First-principles data

Q: What does the study of doping limits (r2SCAN, against HSE06's band edges) give for GeSi (No. 166)?
A: The p-type doping limit above the valence-band top is -1.74 eV and the n-type doping limit below the conduction-band bottom is -0.97 eV.

Q: What does a fit to the RPA's screening (on r2SCAN's bands) give for Cs2PdTe2 (No. 71)?
A: The inverse range of the screening is 1.14 Å⁻¹.

Task: estimate the r2SCAN+rVV10 result for rock salt AgCl.
Answer: energy of formation -0.7 eV/atom
Experiment gives it a formation enthalpy of -127.07 kJ/mol, or -0.65849 eV/atom (cerargyrite, 298 K).

Q: What does DFT (r2SCAN) give for a Ca2ThO3(10-12) slab (No. 194)?
A: The work function is 2.5 eV.

Task: estimate the DFT (r2SCAN) result for Ti10Mo6N15 (Im-3m).
Answer: energy of formation -1.4 eV/atom

Task: estimate the DFT (r2SCAN) result for a Cu2CdSiSe4(001) slab (No. 121).
Answer: ionization energy 5.0 eV

Task: estimate the r2SCAN+rVV10 result for trigonal Te.
Answer: energy of formation 0.0 eV/atom
Experiment gives Te (amorphous) a formation enthalpy of 2.7 kcal/mol (298 K).

Task: estimate the DFT (r2SCAN) result for RbMgSb (No. 194).
Answer: shear modulus 16 GPa and Young's modulus 38 GPa